Computed values

Calculations on the (103) face of In2ClF2 (I4/mmm, #139) with r²SCAN+rVV10 (remark: perhaps lowered by a distortion) yield a specific surface energy of 0.13 J m-2. Calculations on Hf3ON3Cl (R-3m, #166) with r²SCAN yield a net magnetic moment μ of 0.00 Bohr magnetons per atom. Calculations on the (100) face of MgZnSi2N4 (P21, #4) with r²SCAN yield a specific surface energy of 2.32 J m-2. With HSE06 with spin-orbit coupling, we obtain for AgBiTi2O6 (Pmc21, #26) a HSE06-calculated overall uniaxial share of spin polarisation at the conduction band edge of 97 %, a valley splitting energy at the top of the valence band with the HSE06 hybrid functional of 19 meV and a difference between the minimum direct gap and the fundamental gap (HSE06+SOC) of 0.10 eV. With r²SCAN, we obtain for YGaH (Cmcm, #63) a formation enthalpy of -0.75 eV per atom. With a photodiode's simulation (drift-diffusion, with HSE06's gap and AMSET on r²SCAN's bands), we obtain for InSiSe3 (C2/m, #12) a bandwidth (BW) as a photodiode of 23.77 GHz, a bandwidth × quantum efficiency of 23.45 GHz, a saturation photocurrent per unit area of 6138.0 A/cm² and a QE (λ = 470 nm) of 99 %. Calculations on MgMoF6 (R-3, #148) with r²SCAN+U+rVV10 yield a formation enthalpy of -3.16 eV per atom. Calculations on SrCaPbSe3 (I4mm) (temperature: 600, bands: hse06, carriers: electrons, doping: 19) with strained cells' levels (r²SCAN, without spin-orbit coupling) yield a deformation potential Ξ of the conduction band of 3.8 eV.